Within PBEsol+DMFT, Ta3Cr2 [I4/mmm, No. 139] is found to have a long-time d-shell moment in the paramagnet (maximum over sites) of 0.314 Bohr magnetons, an instantaneous d-shell moment (maximum over sites) of 1.891 Bohr magnetons and a quasiparticle mass enhancement 1/Z of 1.210.

Within LDA+U, MnBiO4 [I41/amd, No. 141] (AFM ↑↓↑↓) is found to have a net spin moment of 0.00 μB per atom.

CuSn2Sb3 [Cm] (+1% biaxial strain in the (001) plane) was studied in HSE06 hybrid DFT, where its D(E) averaged from about 0.4 eV below to about 0.4 eV above E_F equals 0.134 states/eV per atom.

thortveitite (Sc2Si2O7) [C2/m] (at 7.5 GPa) was studied in r2SCAN meta-GGA, where its electron effective mass m* equals 1.89 m_0.